DFT results

r2SCAN meta-GGA predicts that Pd on Ti's site at the I2 stacking fault on (0001) in Ti in P63/mmc (remark: this method probably overstates the magnetism) has a dNN(Pd), site closest to fault plane of 2.886 Å, a shortest bond length of Pd in the bulk-like region away from the fault of 2.845 Å and a V_rel (far from the fault) of -4.1 Å3.